DFT results

Co5Ag3 (space group Imm2) was studied in optPBE-vdW, where its net spin moment equals 1.03 Bohr magnetons per atom.

Within DFT-HSE06, the cadmium mercury telluride CdHg2Te3 (space group No. 22) is found to have a DOS within ~0.2 eV of E_F of 0.317 states/eV per atom.

Within PET-OMat-S (machine-learned potential), Ru substituting for Ti in rhombohedral BaTiO3 (space group R3m) (1 in 9) is found to have a substitutional energy of 6.73 eV.

Within HSE12s+SOC, the (110) face of Li2MgIn intermetallic (space group No. 225) (d_slab = 9.4 Å) is found to have a work function Φ of 3.64 eV.

cobalt distannide (space group No. 140) was studied in DFT-r2SCAN, where its formation energy equals 0.10 eV/atom.

Within MS0, neutral Pd on the Zr site in zirconium palladium silicide Zr2PdSi2 (space group No. 127) (40-atom simulation cell, with respect to the elemental phases) (remark: doubtful: it includes the strain energy of another functional's geometry) is found to have a defect formation energy of 1.64 eV.

the ordered Hf0.5Ti1.5BiP(11-20) surface (space group No. 156) (d_slab = 9.2 Å) was studied in r²SCAN+D3(BJ)+SOC (remark: doubtful: it includes the strain energy of another functional's geometry), where its surface formation energy equals 1.77 J m-2.

Neutral Si on the Al site in scandium manganese aluminum silicide Sc3MnAl3Si2 (space group No. 157) (cell size N_atoms = 27) was studied in DFT-PBEsol (remark: not the ground state), where its DOS within ~0.4 eV of E_F equals 0.531 states/eV per atom, its spin polarisation near the Fermi level equals -42.11 %, its total spin moment m_s of the cell equals 3.159 μ_B and its largest atomic spin magnetic moment equals 1.634 μ_B.

Within BLYP, TaIr5 intermetallic (space group No. 65) (remark: doubtful: it includes the strain energy of another functional's geometry) is found to have a formation energy of -0.37 eV/atom.

the Sr2Ag2NiO2Se2(100) surface (space group No. 139) (d_slab = 5.9 Å) was studied in HISS, where its largest atomic spin magnetic moment equals 1.742 μ_B.

The (110) face of V4WIr5 intermetallic (space group No. 123) (d_slab = 3.9 Å) was studied in DFT-HSE06, where its theoretical E_gap equals 0.00 eV.

Within DFT-r2SCAN, Pb2TiSnO6 (space group P4/mmm) is found to have an orientationally averaged effective hole mass (harmonic average) of 0.542 m_0, a shear modulus (VRH average) of 95.91 GPa, a Hill-averaged Young's modulus of 244.6 GPa, a c11 of 312.5 GPa, a c12 of 118.1 GPa and a c13 of 116.3 GPa.

Within DD-r²SCANH, neutral interstitial F in cesium sodium lead fluoride CsNaPbF6 (space group No. 149) (cell size N_atoms = 27) is found to have a theoretical largest E_g near the Fermi energy of 8.698 eV, a theoretical gap between the highest occupied and lowest unoccupied levels of 8.698 eV, a total spin moment m_s of the cell of 1 μ_B and a largest atomic spin magnetic moment of 0.538 μ_B.

Within r²SCAN+rVV10, a neutral Fe vacancy defect in lithium lanthanum iron oxide LiLa2FeO6 (space group No. 148) (cell size N_atoms = 40) (remark: not the ground state) is found to have a total spin moment m_s of the cell of 14 μ_B and a largest atomic spin magnetic moment of 2.448 μ_B.

Within DFT-PBEsol, the lead monosulfide(010) surface (space group No. 11) (d_slab = 8.0 Å) is found to have a valence band maximum below the vacuum level of 4.80 eV. Experimentally, PbS (Fm-3m) has an ionisation energy of 5 eV (photoemission threshold).

Within SCAN+rVV10, the (11-20) surface of Ga2Al2NP3 (space group P3m1) (7.3 Å film) is found to have an EA of 3.76 eV.

orthorhombic copper metagermanate (space group No. 51) was studied in PBEsol+U+D3 (remark: not the ground state), where its largest atomic spin magnetic moment equals 0.696 μ_B.

The (10-11) surface of ScInO (space group R-3m) (11.8 Å film) was studied in MACE-MPA-0 (machine-learned potential), where its surface formation energy equals 0.66 J m-2.

Within MACE-MPA-0 (machine-learned potential), CaMgSn2P4O16 (space group No. 12) is found to have an average volume per atom of 12.7 Å³ per atom.

Within DFT-HSE06, an Al-on-Ni substitution in lanthanum rhodium nickel phosphide LaRhNiP2 (space group No. 67) (1/6 substitution) is found to have a substitutional energy of 1.72 eV.

A neutral Hf vacancy (next to 2 C and 2 N) in Hf8C2N3 (space group C2/m) (26-atom cell, from the pure elements) was studied in optPBE-vdW (remark: doubtful: it includes the strain energy of another functional's geometry), where its defect formation energy equals 4.48 eV.

Within DFT-PBEsol, Ag4Au5Cu6 intermetallic (space group No. 146) is found to have an average volume per atom of 16.0 Å³ per atom.

The (110) face of Ta5Ru intermetallic (space group No. 123) (d_slab = 9.1 Å) was studied in rev-vdW-DF2, where its DOS within ~0.2 eV of E_F equals 1.106 states/eV per atom.

A Cu-on-Ge substitution in alpha-PbO2-type germanium(IV) oxide (1/8 substitution) was studied in PET-OMat-S (machine-learned potential), where its substitutional energy equals 4.95 eV.

Within DFT (LDA), the (110) face of tantalum tin oxide Ta2SnO6 (space group No. 12) (d_slab = 14.1 Å) (remark: doubtful: it includes the strain energy of another functional's geometry) is found to have a surface formation energy of 0.70 J m-2.

Mg4SeTe3 (space group Amm2) was studied in DFT (LDA), where its orientationally averaged effective hole mass (harmonic average) equals 0.445 m_0.

Within r²SCAN+D3(BJ)-ATM, a Re-on-vanadium substitution in CsCl-type VRu (1/16 substitution) is found to have a DOS within ~0.4 eV of E_F of 1.196 states/eV per atom.

The (100) surface of Sr4Sb2N (space group I4/mmm) (7.5 Å film) was studied in DFT-r2SCAN, where its theoretical E_gap equals 0.00 eV.

Within r²SCAN+rVV10, a sheet of TaSSe (space group No. 160) (number of layers: 4) is found to have a DOS within ~0.2 eV of E_F of 0.756 states/eV per atom.

Within DFT-r2SCAN, Cr5Al6 intermetallic (space group No. 71) (remark: not the ground state) is found to have a DOS within ~0.4 eV of E_F of 0.412 states/eV per atom, a spin polarisation near the Fermi level of -10.77 % and a largest atomic spin magnetic moment of 3.125 μ_B.

YTiPd6 (space group Pmm2) was studied in DFT-r2SCAN, where its average volume per atom equals 16.1 Å³ per atom.

ordered Mg0.2Hg0.4Zn0.4Te (space group No. 119) was studied in DFT-PBEsol (remark: without LO-TO splitting), where its top zone-centre optical mode equals 277 cm⁻¹.